{"formula": "ScNi2B2", "sg": "I4/mmm", "xc": "r2SCAN", "interband ε2 (0.5 eV)": 87, "interband ε2 (0.75 eV)": 67, "interband ε2 (1 eV)": 46, "interband ε2 (1.25 eV)": 37, "interband ε2 (1.5 eV)": 24, "interband ε2 (2 eV)": 14}
{"formula": "hexagonal Y2RhAs2", "sg": "P6_3/mmc, hexagonal", "xc": "r2SCAN", "band centre from the Fermi level (filled shells, As 4p) [eV]": -2.86}
{"formula": "ScTaS4", "sg": "P2/m", "xc": "r²SCAN+rVV10", "bulk modulus [GPa]": 39}
{"formula": "rhombohedral YbAl2As2O7", "sg": "R32, rhombohedral", "xc": "r²SCAN shifted to the HSE06 gap", "refractive index at 589 nm (across c)": 2.13, "refractive index at 589 nm (along c)": 2.23}
{"formula": "tetragonal CaMo2Si2C", "sg": "P4/mmm, tetragonal", "xc": "r2SCAN", "states at the Fermi level [per eV per atom]": 0.43}
{"formula": "monoclinic Na4CuTeO6", "sg": "C2/c, monoclinic", "xc": "r²SCAN shifted to the HSE06 gap", "refractive index at long wavelengths": 1.77, "electronic permittivity": 3.13, "refractive index at 589 nm": 1.81, "birefringence at long wavelengths": 0.110, "birefringence at 589 nm": 0.132, "Abbe number": 28}
{"formula": "monoclinic RbSbS6", "sg": "P2_1/c, monoclinic", "xc": "r²SCAN+rVV10", "volume [Å³/atom]": 27.4}
{"formula": "monoclinic TcSbO2F8", "sg": "P2_1/c, monoclinic", "xc": "r²SCAN+rVV10", "density [g/cm³]": 4.01}
{"formula": "hexagonal CePuH2I4", "sg": "P-6m2, hexagonal", "xc": "r²SCAN+rVV10", "nearest neighbours (Ce–H) [Å]": 2.38, "nearest neighbours (Pu–H) [Å]": 2.38, "nearest neighbours (Pu–I) [Å]": 3.19, "nearest neighbours (Ce–I) [Å]": 3.23}
{"formula": "hexagonal LaNi4B", "sg": "P6/mmm, hexagonal", "xc": "r2SCAN", "states at the Fermi level per eV per atom of its element (La 5d)": 0.37, "states at the Fermi level per eV per atom of its element (La 4f)": 0.044, "states at the Fermi level per eV per atom of its element (Ni 3d)": 0.35, "states at the Fermi level per eV per atom of its element (B 2p)": 0.22}
{"formula": "ScMgIr4Ga2", "sg": "P4/mmm", "xc": "r2SCAN", "permittivity at 633 nm (ε1)": 8.1, "permittivity at 633 nm (ε2)": 17}
{"formula": "YMg4Au5", "sg": "P4/mmm", "xc": "r2SCAN", "states at Fermi level with spin-orbit coupling [per eV per atom]": 0.37}
{"formula": "hexagonal La3MgAlSe7", "sg": "P6_3, hexagonal", "xc": "r²SCAN+rVV10", "mean electron mass [m_e]": 1.10}
{"formula": "monoclinic CaLa2Ni4In2", "sg": "C2/m, monoclinic", "xc": "r2SCAN", "states at the Fermi level [per eV per atom]": 0.69}
{"formula": "RbTiNbO5", "sg": "Pnma", "xc": "r2SCAN", "energy above hull [meV/atom]": 0.0, "cohesive energy [eV/atom]": 6.24, "density [g/cm³]": 4.35}
{"formula": "monoclinic Li4Ba3Si2N6", "sg": "C2/m, monoclinic", "xc": "r2SCAN", "electron density of states mass [m_e]": 2.1, "effective density of conduction states at 300 K [per cm³]": 7.7e+19, "distance to the next conduction band [eV]": 0.71, "hole mass [m_e]": 1.4, "hole density of states mass [m_e]": 2.7, "effective density of valence states at 300 K [per cm³]": 1.1e+20}